Computed values

crystal & symmetry & case & lab value & theory & remark & hole conductivity effective mass (directional harmonic mean) [m_0] \\
\hline
Al2 In1 N3 & I-4m2 & - & - & DFT-LDA & - & 0.515 \\
Ga1 N2 Y1 & P-4m2 & - & - & DFT (PBE) & - & 1.402 \\
hexagonal ZnTe & P63mc & at 3 gigapascals & ZnTe (phase not stated) at ambient pressure: hole mass = 0.6 m_e (weighted average) & DFT-LDA & - & 0.227 \\
Cu3 Ga1 O6 Sc2 & C2/m & - & - & DFT-LDA & doubtful & 3.272 \\